Simulation summary

| compound | space group | case | theory | remark | result | measured |
|---|---|---|---|---|---|---|
| MgCd$_{3}$Se$_{4}$(110) | No. 215 | - | band alignment in G0W0 (on r2SCAN's bands) | - | ionisation energy by G0W0 7.11 eV; electron affinity by G0W0 at the most stable face 4.73 eV | - |
| AgGa$_{3}$P$_{2}$Te$_{2}$(001) | No. 115 | - | band alignment in G0W0 (on r2SCAN's bands) | - | ionisation energy by G0W0 4.72 eV; electron affinity by G0W0 at the most stable face 3.56 eV | - |
| La$_{3}$YO$_{6}$(21$\bar{3}$4) | No. 148 | - | G0W0 from r2SCAN, with the vacuum from r2SCAN | - | ionisation energy by G0W0 5.86 eV; electron affinity by G0W0 -0.27 eV | - |
| SnSe$_{2}$(111) | No. 43 | - | band alignment in G0W0 (on r2SCAN's bands) | - | ionisation energy by G0W0 7.14 eV; electron affinity by G0W0 4.34 eV; margin for making hydrogen at pH 7 by G0W0 -0.31 eV; margin for making oxygen at pH 7 by G0W0 1.89 eV; limiting margin for splitting neutral water by G0W0 at the most stable face -0.31 eV | SnSe2 (P-3m1): electron affinity 5.18 eV (n-type) |
| Na2Pb3S4 | R-3m | (0001) surface | band alignment in G0W0 (on r2SCAN's bands) | - | ionisation energy by G0W0 3.38 eV; electron affinity by G0W0 1.71 eV | - |
| LuAlO$_{3}$ perovskite(100) | - | - | band alignment in G0W0 (on r2SCAN's bands) | about 0.6 eV less on a face of like energy | ionisation energy by G0W0 8.68 eV; electron affinity by G0W0 at the most stable face -0.17 eV | - |
| W$_{3}$MoSe$_{8}$(0001) | No. 187 | - | band alignment in G0W0 (on r2SCAN's bands) | - | ionisation energy by G0W0 5.59 eV; electron affinity by G0W0 at the most stable face 4.21 eV | - |
| Cd$_{5}$OS$_{4}$(120) | No. 82 | - | band alignment in G0W0 (on r2SCAN's bands) | - | ionisation energy by G0W0 7.10 eV; electron affinity by G0W0 at the most stable face 5.23 eV | - |